Calculated properties

r²SCAN+rVV10 run on clean w-ZnO(10-10), reaction AlMe3 → AlMe2* + Me* (dissociative adsorption), 1.34 nm² cell finished: d(Al–O) at the TS (bond formed) = 2.45 angstrom, d(C–Zn) at the TS (bond formed) = 1.94 angstrom, d(Al–C) at the TS (bond cleaved) = 4.05 angstrom, lower bound on the imaginary frequency of the transition state = 115 cm-1
r²SCAN+rVV10 run on α-cristobalite SiO2(101) slab with 4.9 single Si–OH groups per square nanometer of surface, reaction O-AlMe2* + MeOH → O-AlMe(OMe)* + CH4 (co-reactant's ligand exchange; following O-H* + AlMe3 → O-AlMe2* + CH4; the grafted Al is bonded to one O and one OH of the surface), 1.63 nm² cell finished: TS bond length of the new Al-O bond = 1.89 angstrom, TS bond length of the new H-O bond = 1.30 angstrom, TS bond length of the new H-C bond = 1.41 angstrom, interatomic O-H distance at the TS for the shorter of two bonds that break = 1.12 angstrom, interatomic O-H distance at the TS for the longer of two bonds that break = 1.22 angstrom, TS bond length of the scissile Al-C bond = 2.07 angstrom
r²SCAN+rVV10 run on bare amorphous Al2O3, etch step (*Br)(*O)(*OH)2AlBr2 → the surface without it + AlBr3(g) (AlBr3 leaving; once the site has reacted with 3 HBr), at the Al that starts bonded to O at 1.86, O at 1.92, O at 1.96, Br at 2.42, Br at 2.60 and Br at 2.65 Å, whose 1.92 Å bond breaks, whose 1.86 Å bond breaks, whose 1.96 Å bond breaks, 1.11 nm² cell (remark: one patch of a glass that a learned potential made; the saddle covers only part of the step; the saddle may be that of another motion) finished: Al-O distance at the transition state (a bond that the reaction breaks, shortest of 3) = 1.84 Å, Al-O distance at the transition state (a bond that the reaction breaks, longest of 3) = 3.48 Å, scissile Br–Al bond length in the transition structure = 3.46 angstrom